First-principles data

r²SCAN predicts that IrPTe (P2$_{1}$3) has a reciprocal of the direction-averaged inverse hole effective mass of 0.349 m_e, a VRH shear modulus G of 114.0 GPa, a polycrystalline Young's modulus (Hill) of 278.9 GPa, an elastic modulus C$_{11}$ of 366.1 GPa and an elastic modulus C$_{12}$ of 69.55 GPa.

r2SCAN+rVV10 gives Ge$_{3}$S$_{5}$Se (Cm) (remark: doubtful) a reciprocal of the direction-averaged inverse hole effective mass of 0.489 m_e.

HSE gives ordered Mg$_{0.8}$Hg$_{0.2}$O (I4/m) (remark: doubtful) a reciprocal of the direction-averaged inverse hole effective mass of 1.659 m_e.

GGA-PBEsol gives Al$_{4}$BAs$_{3}$P$_{2}$ (R3m) a reciprocal of the direction-averaged inverse hole effective mass of 0.244 m_e.